Calculated properties

- C4Si3Ti [Amm2], +1% biaxial strain in the (001) plane: hybrid DFT (HSE06) calculated electronic band gap 2.38 eV
- Br2Sr2Te [R-3m], +2.25% uniaxial strain along [0001]: rev-vdW-DF2 calculated electronic band gap 2.72 eV
- Br2IInSn [C2/m]: DD-r2SCANH calculated electronic band gap 2.72 eV
- CoNi3 [R-3m], +0.8% biaxial strain in the (0001) plane: PBEsol+DMFT calculated electronic band gap 0.00 eV
- MgZnO2 [P4/mmm], 3 + 3 superlattice: evGW@r2SCAN calculated electronic band gap 4.82 eV [observed: Mg0.5Zn0.5O (alloy): band gap 4.5 eV (film)]
- beryllium oxide [Pm-3n], at 5 GPa: hybrid DFT (HSE06) calculated electronic band gap 7.12 eV [observed: BeO (wurtzite, P63mc) at ambient pressure: band gap 10.5 eV (approximate value)]
- VMoN2 [Amm2]: r2SCAN+D3(BJ)+SOC calculated electronic band gap 0.00 eV
- Mg2SeTe5Zn4 [P3m1]: hybrid DFT (HSE06) calculated electronic band gap 1.71 eV
- Al3NiRh [Cmcm]: mBEEF calculated electronic band gap 0.00 eV
- AgBa2Cu3O4 [C2/m], +2% uniaxial strain along [010], other dimensions held: DD-RSH-CAM+SOC calculated electronic band gap 3.63 eV
- ordered CuAlSe0.5S0.5Te [C2]: vdW-DF2 calculated electronic band gap 0.61 eV
- NbTi3Si4 [Pmm2]: DFT-LDA calculated electronic band gap 0.00 eV
- As3Fe4PTe4 [P1]: hybrid DFT (HSE06) calculated electronic band gap 1.71 eV
- FrRbAg2Te2 [C2/m]: HISS calculated electronic band gap 1.53 eV
- rocksalt titanium nitride [Fm-3m]: HSEsol calculated electronic band gap 0.00 eV [observed: band gap 0 eV (rock-salt (B1), a metal, no gap)]
- ordered SbScSe1.5S0.5Te [Cm]: DFT-LDA calculated electronic band gap 0.65 eV
- In2MgN4Sn [I-42m], on the lattice of MgGa2SnN4: GW (G0W0 from r2SCAN) calculated electronic band gap 1.91 eV
- Al4N3P [P3m1], at 6 GPa: hybrid DFT (HSE06) calculated electronic band gap 0.00 eV
- ordered W0.75Mo0.25Se2 [P-6m2], -2.4% biaxial strain in the (0001) plane: r2SCAN+rVV10 calculated electronic band gap 1.14 eV
- ordered Ga0.8Al0.2As0.4P0.6 [Imm2]: TASK calculated electronic band gap 2.19 eV
- Li4Be4AsP3 [Imm2]: hybrid DFT (HSE06) calculated electronic band gap 1.99 eV
- HfPtRhZn [I-4m2]: HISS+SOC calculated electronic band gap 0.00 eV
- Hf3NbS8 [P-3m1]: hybrid DFT (HSE06) calculated electronic band gap 0.00 eV
- BiNa2Te4Y [P2/m], +2% biaxial strain in the (100) plane, other dimensions held: hybrid DFT (HSE06) calculated electronic band gap 1.79 eV